[sX-LDA] tetragonal HfAu₄Zn₃ (P4/mmm): DOS within ~0.2 eV of E_F = 0.392 states/eV per atom
[PET-OMAD-S (machine-learned potential)] monoclinic MgCdZnTe₃ (Cm): Voigt–Reuss–Hill shear modulus = 15.10 GPa, Hill Young's modulus E_H = 40.29 GPa, VRH Poisson's ratio = 0.334, v_L (polycrystal) = 3.448 km/s, v_t (polycrystal) = 1.721 km/s, Debye temperature Θ_D from the average sound velocity = 181.6 K
[HSE06+D3] t-Se, +1.5% uniaxial strain along [1-100], other dimensions held: computed band gap = 2.15 eV [measured: unstrained Se (P3121): band gap = 1.85 eV (300 K)]
[HSE12s+SOC] trigonal NbTa₂Mo₆ (P3̄1m): volume per atom = 16.1 Å³/atom
[r2SCAN+D3(BJ)-ATM] monoclinic BaC₂ (C2/m): softest optical mode frequency at q = 0 (negative if unstable) = 42.69 cm⁻¹, relative permittivity ε_r (electronic contribution, averaged over directions) = 3.388, direction-averaged n(0) = 1.841
[PET-MAD-S 1.6 (machine-learned potential)] hexagonal YZrCu₂In₂ (P6̄m2): K_0 = 87 GPa
[CHGNet 0.3.0+D3(BJ) (machine-learned potential)] trigonal MgBe₅S₂Te₄ (P3m1), -1.5% uniaxial strain along [0001]: volume per atom = 20.3 Å³/atom
[DFT-PBEsol] wurtz-stannite CdCu₂SiS₄, on the lattice of MnCu2SiS4: softest optical mode frequency at q = 0 (negative if unstable) = 43.12 cm⁻¹
[B3LYP] tetragonal PbGaAlO₄ (P4/nbm): second-order elastic constant C33 = 272.5 GPa, second-order elastic constant C44 = 15.29 GPa, VRH Poisson's ratio = 0.325, v_L (polycrystal) = 4.258 km/s, v_t (polycrystal) = 2.168 km/s, Debye temperature Θ_D from the average sound velocity = 291.1 K
[DFT-PBEsol] inverse spinel Fe₃O₄, at 10 GPa (remark: doubtful: the run may have ended in a false, metastable or unconverged electronic or spin state): highest spin magnetic moment among all atomic sites = 3.081 μB [measured: Fe3O4 (Fd-3m) at ambient pressure: ordered moment = 3.7 μB (powder, for Fe, 298 K, B (octahedral) site, room temperature uncertain)]
[optB88-vdW] rhombohedral Ga₂Al₃PSb₄ (R3m) (remark: doubtful: the gap is so narrow that the bands may be crossed or inverted): computed lowest direct bandgap = 0.068 eV
[GW (G0W0@HSE06)] tetragonal Sr₃Sc₂O₅Te (P4/mmm): computed lowest direct bandgap = 4.218 eV, optical transition energy (median) = 8.281 eV